compound; system; method; remark; result
gaseous AlCl2Br; name: bromodichloroaluminium; binary-encounter-Bethe (BEB) theory on G0W0 levels//ωB97X-D3(BJ); this method missed its lab check; total electron ionization (EI) cross-section maximum 13.2 Å²
gaseous Ir(C4H6); name: (butadiene)iridium; binary-encounter-Bethe (BEB) theory on G0W0 levels//ωB97X-D3(BJ); not checked against measurements; "total electron ionization (EI) cross-section maximum 19.4 Å²; electron kinetic energy at the ionisation cross-section peak (E_peak) 67 eV"
gaseous CFClI; name: chlorofluoroiodomethyl radical; binary-encounter-Bethe (BEB) theory on Hartree-Fock orbitals with an ωB97M-V threshold; this method missed its lab check; total electron ionization (EI) cross-section maximum 10.2 Å²
gaseous Sb(NH2)2; name: diamidoantimony; binary-encounter-Bethe (BEB) theory on G0W0 levels//ωB97X-D3(BJ); this method missed its lab check; total electron ionization (EI) cross-section maximum 10.9 Å²
gaseous AlHI; name: hydridoiodoaluminium; binary-encounter-Bethe (BEB) theory on Hartree-Fock orbitals with an ωB97M-V threshold; this method missed its lab check; total electron ionization (EI) cross-section maximum 9.49 Å²
gaseous Ni(dmamp); name: (1-dimethylamino-2-methyl-2-propoxo)nickel; binary-encounter-Bethe (BEB) theory on G0W0 levels//ωB97X-D3(BJ); not checked against measurements; "total electron ionization (EI) cross-section maximum 26.9 Å²; electron kinetic energy at the ionisation cross-section peak (E_peak) 82 eV"
gaseous SiMe3(CF3); name: trimethyl(trifluoromethyl)silane; binary-encounter-Bethe (BEB) theory on G0W0 levels//ωB97X-D3(BJ); this method missed its lab check; total electron ionization (EI) cross-section maximum 17.0 Å²
gaseous BH2I; name: iodoborane; binary-encounter-Bethe (BEB) theory on G0W0 levels//ωB97X-D3(BJ); this method missed its lab check; total electron ionization (EI) cross-section maximum 8.24 Å²
gaseous CCl2Br2; name: dibromodichloromethane; binary-encounter-Bethe (BEB) theory on G0W0 levels//ωB97X-D3(BJ); this method missed its lab check; total electron ionization (EI) cross-section maximum 16.8 Å²
gaseous Mo(CO); name: carbonylmolybdenum; binary-encounter-Bethe (BEB) theory on G0W0 levels//ωB97X-D3(BJ); not checked against measurements; "total electron ionization (EI) cross-section maximum 10.9 Å²; electron kinetic energy at the ionisation cross-section peak (E_peak) 67 eV"
gaseous InMe3(OH2); name: aquatrimethylindium; binary-encounter-Bethe (BEB) theory on G0W0 levels//ωB97X-D3(BJ); this method missed its lab check; total electron ionization (EI) cross-section maximum 17.5 Å²
gaseous Hf(tBu)Cl3; name: (tert-butyl)trichlorohafnium; binary-encounter-Bethe (BEB) theory on G0W0 levels//ωB97X-D3(BJ); not checked against measurements; "total electron ionization (EI) cross-section maximum 26.0 Å²; electron kinetic energy at the ionisation cross-section peak (E_peak) 70 eV"
gaseous As(OMe)3; name: trimethoxyarsine; binary-encounter-Bethe (BEB) theory on Hartree-Fock orbitals with an ωB97M-V threshold; this method missed its lab check; total electron ionization (EI) cross-section maximum 15.6 Å²
gaseous AlI3; name: aluminium triiodide; binary-encounter-Bethe (BEB) theory on G0W0 levels//ωB97X-D3(BJ); this method missed its lab check; total electron ionization (EI) cross-section maximum 19.3 Å²
gaseous Mo(Me-amd); name: (N,N'-dimethylacetamidinato)molybdenum; binary-encounter-Bethe (BEB) theory on G0W0 levels//ωB97X-D3(BJ); not checked against measurements; "total electron ionization (EI) cross-section maximum 23.7 Å²; electron kinetic energy at the ionisation cross-section peak (E_peak) 68 eV"
gaseous Ta(OEt)3; name: triethoxotantalum; binary-encounter-Bethe (BEB) theory on G0W0 levels//ωB97X-D3(BJ); not checked against measurements; "total electron ionization (EI) cross-section maximum 29.8 Å²; electron kinetic energy at the ionisation cross-section peak (E_peak) 73 eV"
gaseous PtO(OH)2; name: dihydroxooxoplatinum; binary-encounter-Bethe (BEB) theory on G0W0 levels//ωB97X-D3(BJ); not checked against measurements; "total electron ionization (EI) cross-section maximum 11.5 Å²; electron kinetic energy at the ionisation cross-section peak (E_peak) 90 eV"
gaseous SiHFBr2; name: dibromofluorosilane; binary-encounter-Bethe (BEB) theory on Hartree-Fock orbitals with an ωB97M-V threshold; this method missed its lab check; total electron ionization (EI) cross-section maximum 11.0 Å²
gaseous SnMe3(NC4H8); name: trimethyl(pyrrolidino)tin; binary-encounter-Bethe (BEB) theory on Hartree-Fock orbitals with an ωB97M-V threshold; this method missed its lab check; total electron ionization (EI) cross-section maximum 25.1 Å²
gaseous CClI2; name: chlorodiiodomethyl radical; binary-encounter-Bethe (BEB) theory on Hartree-Fock orbitals with an ωB97M-V threshold; this method missed its lab check; total electron ionization (EI) cross-section maximum 14.8 Å²
gaseous ZrMeCl; name: chloro(methyl)zirconium; binary-encounter-Bethe (BEB) theory on G0W0 levels//ωB97X-D3(BJ); "not checked against measurements; a ground state's spin is unsure"; "total electron ionization (EI) cross-section maximum 13.2 Å²; electron kinetic energy at the ionisation cross-section peak (E_peak) 62 eV"
gaseous Sn(OH)2; name: dihydroxotin; binary-encounter-Bethe (BEB) theory on G0W0 levels//ωB97X-D3(BJ); this method missed its lab check; total electron ionization (EI) cross-section maximum 8.12 Å²
gaseous Ir(OAc)2; name: bis(acetato)iridium; binary-encounter-Bethe (BEB) theory on G0W0 levels//ωB97X-D3(BJ); not checked against measurements; "total electron ionization (EI) cross-section maximum 22.9 Å²; electron kinetic energy at the ionisation cross-section peak (E_peak) 82 eV"
gaseous MgH(NEt2); name: (diethylamido)hydridomagnesium; binary-encounter-Bethe (BEB) theory on Hartree-Fock orbitals with an ωB97M-V threshold; this method missed its lab check; total electron ionization (EI) cross-section maximum 16.5 Å²
gaseous Sn(NMe2)2; name: bis(dimethylamido)tin; binary-encounter-Bethe (BEB) theory on Hartree-Fock orbitals with an ωB97M-V threshold; this method missed its lab check; total electron ionization (EI) cross-section maximum 20.0 Å²
gaseous TiH3; name: titanium trihydride; binary-encounter-Bethe (BEB) theory on Hartree-Fock orbitals with an ωB97M-V threshold; not checked against measurements; "total electron ionization (EI) cross-section maximum 5.43 Å²; electron kinetic energy at the ionisation cross-section peak (E_peak) 63 eV"
gaseous Ti(NHtBu)(OMe)3; name: (tert-butylamido)trimethoxotitanium; binary-encounter-Bethe (BEB) theory on G0W0 levels//ωB97X-D3(BJ); not checked against measurements; "total electron ionization (EI) cross-section maximum 33.3 Å²; electron kinetic energy at the ionisation cross-section peak (E_peak) 78 eV"
gaseous Os(OH)4; name: tetrahydroxoosmium; binary-encounter-Bethe (BEB) theory on G0W0 levels//ωB97X-D3(BJ); "not checked against measurements; a ground state's spin is unsure"; "total electron ionization (EI) cross-section maximum 14.2 Å²; electron kinetic energy at the ionisation cross-section peak (E_peak) 86 eV"
gaseous AsCl2(hmds); name: (bis(trimethylsilyl)amino)dichloroarsine; binary-encounter-Bethe (BEB) theory on Hartree-Fock orbitals with an ωB97M-V threshold; this method missed its lab check; total electron ionization (EI) cross-section maximum 34.0 Å²
gaseous ReO3(OMe); name: methoxotrioxorhenium; binary-encounter-Bethe (BEB) theory on G0W0 levels//ωB97X-D3(BJ); not checked against measurements; "total electron ionization (EI) cross-section maximum 13.2 Å²; electron kinetic energy at the ionisation cross-section peak (E_peak) 92 eV"
gaseous AsMe; name: methylarsenic; binary-encounter-Bethe (BEB) theory on Hartree-Fock orbitals with an ωB97M-V threshold; this method missed its lab check; total electron ionization (EI) cross-section maximum 7.42 Å²
gaseous TaCl4(NiPr2); name: tetrachloro(diisopropylamido)tantalum; binary-encounter-Bethe (BEB) theory on G0W0 levels//ωB97X-D3(BJ); not checked against measurements; "total electron ionization (EI) cross-section maximum 37.7 Å²; electron kinetic energy at the ionisation cross-section peak (E_peak) 71 eV"